Within HSE06, CoRb2Se2F (P-3m1) is found to have a theoretical minimum direct band gap of 1.95 eV.
Within r2SCAN, FeTaB3 (Cmcm) is found to have a maximum local magnetic moment of 1.70 μ_B, a saturation magnetisation μ_0M_s of 0.00 T, an absolute spin polarisation at the Fermi level of 0.0 % and a FM stabilisation energy against the most favourable competing order of -61 meV per magnetic atom.
Mn2NiHg2 (I4/mmm) was studied in a learned potential, on a structure that the potential relaxed and DFT didn't, where its volume after relaxation with a machine-learning interatomic potential instead of DFT equals 16.43 Å³ per atom, its MLFF formation energy E_form of the MLFF-optimised structure without DFT re-optimisation equals -0.062 eV atom⁻¹ and its MLP-predicted formation energy with respect to competing phases for a structure relaxed by the MLP only, without DFT equals 25 meV per atom.
Within r2SCAN+rVV10, CoCuSe2Br4 (Cc) is found to have a volume per atom of 24.8 Å³ per atom.